Simulation summary

[r2SCAN+rVV10] Bi2 C2 O13 Rb4 Si2 (space group R-3): total magnetic moment per atom = 0.00 μB per atom